Calculated properties

At the HSE06 level, Bi on Y's site in cubic Y2O3 (space group Ia-3) (charge +1, spin 1/2, on the Y site with 6 O at a mean 2.28 Å, about S6 symmetry, nucleus: Y with 6 O at 2.24 to 2.33 Å, 4.03 Å from the atom with the most spin, mean of 6 alike) (remark: this charge is never the stable one; the isotropic part lacks core polarization) shows a ⁸⁹Y principal hyperfine coupling constant (smallest in magnitude) of -0.81 MHz, a ⁸⁹Y hyperfine A-tensor eigenvalue of second-largest magnitude of -0.83 MHz and a ⁸⁹Y principal hyperfine coupling constant (largest in magnitude) of -1.82 MHz.

At the HSE06 level, the Y–Zr complex (Y$_{\mathrm{Al}}$–Zr$_{\mathrm{Al}}$) in wurtzite aluminum nitride (charge 0, spin 1/2, about Cs symmetry, nucleus: Y with 5 N at 2.16 to 2.93 Å, part of the defect, 3.15 Å from the atom with the most spin) (remark: hardly checked against measurements for such a metal; the isotropic part lacks core polarization) shows a ⁸⁹Y principal hyperfine coupling constant (smallest in magnitude) of -2.61 MHz, a ⁸⁹Y hyperfine A-tensor eigenvalue of second-largest magnitude of 3.41 MHz and a ⁸⁹Y principal hyperfine coupling constant (largest in magnitude) of 5.96 MHz.

At the HSE06 level, the F–Y complex (F$_{\mathrm{O}}$–Y$_{\mathrm{Ge}}$) in quartz-type germanium oxide (charge +1, spin 1/2, about C1 symmetry, nucleus: Y with 5 O at 2.00 to 2.76 Å and 1 F at 2.19 Å, part of the defect, 2.63 Å from the atom with the most spin) (remark: the isotropic part lacks core polarization) shows a ⁸⁹Y principal hyperfine coupling constant (smallest in magnitude) of 2.83 MHz, a ⁸⁹Y hyperfine A-tensor eigenvalue of second-largest magnitude of 2.90 MHz and a ⁸⁹Y principal hyperfine coupling constant (largest in magnitude) of 2.98 MHz.

According to HSE06, Y incorporated on the Sn sublattice (Y$_{\mathrm{Sn}}$) in rutile stannic oxide (charge 0, spin 1/2, about Cs symmetry, nucleus: Y with 6 O at 2.13 to 2.38 Å, part of the defect, 2.38 Å from the atom with the most spin) (remark: the isotropic part lacks core polarization) has a ⁸⁹Y principal hyperfine coupling constant (smallest in magnitude) of 3.98 MHz, a ⁸⁹Y hyperfine A-tensor eigenvalue of second-largest magnitude of 4.27 MHz and a ⁸⁹Y principal hyperfine coupling constant (largest in magnitude) of 4.72 MHz.

According to HSE06, Y incorporated on the La sublattice (Y$_{\mathrm{La}}$) in A-type lanthanum(III) oxide (charge +1, spin 1/2, about C1 symmetry, nucleus: Y with 7 O at 2.19 to 2.92 Å, part of the defect, 2.92 Å from the atom with the most spin) (remark: the isotropic part lacks core polarization) has a ⁸⁹Y principal hyperfine coupling constant (smallest in magnitude) of 4.91 MHz, a ⁸⁹Y hyperfine A-tensor eigenvalue of second-largest magnitude of 5.64 MHz and a ⁸⁹Y principal hyperfine coupling constant (largest in magnitude) of 6.10 MHz.